ordered AuIn<sub>0.5</sub>Al<sub>0.5</sub> [P2<sub>1</sub>/m] by DFT (r2SCAN) -> theoretical E<sub>g</sub> (with SOC) 0.00 eV
Mg<sub>6</sub>IrGa<sub>2</sub> [P-62m] by DFT (r2SCAN) -> theoretical E<sub>g</sub> (with SOC) 0.00 eV